Computed values

We ran hybrid DFT (HSE06) on the (100) surface of Ga5Ge (Cmmm) (11.7 Å film) and found that its E_vac − EF is 4.24 eV. We ran DFT (LDA) on the (11-20) surface of zinc indium fluoride (ZnInF6) (R-3, rhombohedral) (13.2 Å thick) and found that its E_vac − EF is 10.25 eV. We ran DFT (PBEsol) on gold on the palladium site (Au_Pd) in intermetallic BaPd2Al3 (Cmcm, orthorhombic) (site fraction 1/8) and found that its D(E) averaged from about 0.4 eV below to about 0.4 eV above EF is 0.421 states/eV per atom. When AcLaTl2Te3Se (Pm, monoclinic) is calculated with DFT (r2SCAN), the cell volume per atom is 38.2 A^3/atom. We ran DFT (LDA) on intermetallic PtPd8Sn2 (0 0 1) (Immm, orthorhombic) (17.8 Å thick) (remark: doubtful: it includes the strain energy of another functional's geometry) and found that its surface energy per unit area is 1.84 J m⁻². We ran TASK on MgAg2GeO4 (I-4, tetragonal) and found that its CBM effective mass is 0.36 m_0. When a two-dimensional structure of Re2STe3 (P-1, triclinic) (thickness 1 layer) is calculated with r²SCAN+D3(BJ)-ATM, the E_vac − E_CBM is 3.94 eV. We ran hybrid DFT (HSE06) on neutral interstitial scandium (Sc_i) in scandium ruthenium gallium germanide (Sc3RuGa3Ge2) (P31m, trigonal) (simulation box of 54 atoms) and found that its D(E) averaged from about 0.4 eV below to about 0.4 eV above EF is 0.236 states/eV per atom. When intermetallic FePd3Au (0 0 1) (C2/c, monoclinic) (9.0 Å thick) is calculated with DFT (PBEsol), the D(E) averaged from about 0.2 eV below to about 0.2 eV above EF is 0.801 states/eV per atom, the degree of spin polarisation around EF is -62.26 % and the largest local magnetic moment (spin contribution) is 3.352 μB. We ran DFT (r2SCAN) on intermetallic Ti2CrIr (Fm-3m, cubic) and found that its D(E) averaged from about 0.4 eV below to about 0.4 eV above EF is 0.639 states/eV per atom, its degree of spin polarisation around EF is -74.16 % and its largest local magnetic moment (spin contribution) is 1.750 μB. When intermetallic V3WRu2 (0 1 0) (Cmmm, orthorhombic) (19.1 Å thick) is calculated with hybrid DFT (HSE06), the calculated electronic band gap is 0.00 eV. We ran PET-OMat-S (machine-learned potential) on Sn2Ge2Si9C (Cm) and found that its ΔEf is 0.19 eV/atom.